Simulation summary

| compound | case | method | remark | maximum zone-center phonon frequency (no LO-TO splitting) [1/cm] |
|---|---|---|---|---|
| niobium disulphide (NbS2) | nanosheet | DFT-PBE | without LO-TO splitting | 376 |